Calculated properties

PtS (P42/mmc), -1.5% uniaxial strain along [100]; DFT-PBEsol (remark: without LO-TO splitting); highest Γ-point phonon frequency 479 1/cm